Computed values

- InPS (C2/m): r²SCAN+D3(BJ) hole mass (harmonic mean over directions) 1.046 m_e, shear modulus (Hill average) 12.31 GPa, Young's modulus (Hill average) 31.15 GPa, Poisson's ratio (Hill average) 0.266, longitudinal speed of sound in a polycrystal 3.124 km/s
- Sr3PbS4 (P4/mmm), on the lattice of Sr3CaS4: mBEEF mean electron effective mass 0.24 electron masses